DFT results

gaseous ScH(iPr)2⁻, doublet, rearranged, anion of: hydridodiisopropylscandium by ωB97X-D3(BJ) → zero-point energy E$_{ZP}$ 5.068 eV
gaseous CoCp(SMe2), name: (cyclopentadienyl)(dimethyl sulfide)cobalt by ωB97X-D3(BJ) → zero-point energy E$_{ZP}$ 4.409 eV
gaseous Cu(nacnac)(CNMe)⁻, doublet, anion of: (N,N'-dimethyl-2,4-pentanediiminato)(methyl isocyanide)copper by ωB97X-D3(BJ) (remark: the ion is at best metastable) → zero-point energy E$_{ZP}$ 6.488 eV
gaseous YCl2(NiPr2)⁺, doublet, cation of: dichloro(diisopropylamido)yttrium by ωB97X-D3(BJ) → zero-point energy E$_{ZP}$ 5.340 eV
gaseous Cr(CO)4(N2), name: tetracarbonyl(dinitrogen)chromium by ωB97X-D3(BJ) → zero-point energy E$_{ZP}$ 1.152 eV
gaseous Si(OMe)3(dmp), name: (3-dimethylaminopropyl)trimethoxysilane by ωB97X-D3(BJ) → zero-point energy E$_{ZP}$ 8.148 eV
gaseous SbCl2(OtBu)⁺, doublet, cation of: (tert-butoxo)dichloroantimony by ωB97X-D3(BJ) (remark: the ion is at best metastable) → zero-point energy E$_{ZP}$ 3.444 eV
gaseous Mn(CF3)(CO)5⁺, doublet, cation of: pentacarbonyl(trifluoromethyl)manganese by ωB97X-D3(BJ) → zero-point energy E$_{ZP}$ 1.504 eV